Computed values

Compound & Case & Method & Remark & Result \\
\hline
amorphous SiO2 with 4.1 OH per nm² & N atom (in C4H13N2Si; bonded to 2 C and Si; accepting an H bond from O) of the adsorbed product of the step O-H* + SiH(NMe2)3 → O-SiH(NMe2)2* + HNMe2, coverage 0.69 per nm² & HSE06 ΔSCF on r²SCAN+rVV10 geometries & its lab check passed, but had no case like this; one small patch, and a learned potential made the glass; the surface is metastable, as it has a lower form; the product may have lower forms & N 1s core-level binding energy (CLBE, from the surface's pre-adsorption vacuum level, aligned to one measured peak) 404.68 eV \\
β-Si₃N₄(0001) slab terminated by 6.0 NH₂ and 6.0 NH per square nanometer of surface & surface N atom (bonded to 2 H and Si, and to Hf of the adsorbate; 0.2 Å above the adsorbate-free surface's top heavy atom) beside the adsorbed product of the step N-H* + HfCp(NMe2)3 → N-Hf(NMe2)3* + CpH, θ = 0.67 nm⁻² & HSE06 ΔSCF on r²SCAN+rVV10 geometries & its lab check passed, but had no case like this; the product may have lower forms & N 1s core-level binding energy (CLBE, from the surface's pre-adsorption vacuum level, aligned to one measured peak) 402.65 eV; E_B(N 1s) − E_B(substrate N 1s) 2.21 eV \\